First-principles data

Measurements on HfO2 (phase not stated) find an electron affinity of 2.7 eV. LDA predicts that the (100) surface of HfO2 (P42/nmc) (5.4 Å film) has a conduction band minimum below the vacuum level of 2.74 eV.
LDA gives the LiSbF$_{2}$Br$_{2}$ (100) surface (Pmn2$_{1}$, no. 31) (7.8 Å film) a conduction band minimum below the vacuum level of 3.86 eV.
HSE06@PBE gives the Ga$_{2}$Al$_{3}$P$_{2}$As$_{3}$ (010) surface (Cm, no. 8) (7.9 Å film) a conduction band minimum below the vacuum level of 3.92 eV.
BLYP predicts that the hafnium orthosilicate (010) surface (Cmmm, no. 65) (13.0 Å film) has a conduction band minimum below the vacuum level of 5.50 eV.
vdW-DF-cx predicts that the CdHgSSe (11$\bar{2}$0) surface (P3m1, no. 156) (8.6 Å film) has a conduction band minimum below the vacuum level of 4.46 eV.
HSE03 gives the SnGe$_{4}$SeTe$_{4}$ (11$\bar{2}$0) surface (R3m, no. 160) (4.2 Å film) a conduction band minimum below the vacuum level of 3.90 eV.
r2SCAN+rVV10 gives an isolated sheet of Ge$_{2}$SSe (Pmc2$_{1}$, no. 26) (2 layers) (remark: doubtful) a conduction band minimum below the vacuum level of 3.42 eV.
PBEsol predicts that the (10-10) surface of Ga3PAs2 (P63mc) (3.4 Å film) has a conduction band minimum below the vacuum level of 3.55 eV.
r²SCAN predicts that a sheet of Sb2Te3 has a conduction band minimum below the vacuum level of 4.22 eV.
PBEsol predicts that an isolated sheet of HfZrSnSe$_{6}$ has a conduction band minimum below the vacuum level of 5.67 eV.
In the lab, ZrO2 (phase not stated) shows an electron affinity of 2.5 eV. PBE predicts that the tetragonal zirconium oxide (100) surface (21.7 Å film) has a conduction band minimum below the vacuum level of 2.32 eV.
HSE06 gives the ScInN$_{2}$ (110) surface (P4/mmm, no. 123) (9.1 Å film) a conduction band minimum below the vacuum level of 3.30 eV.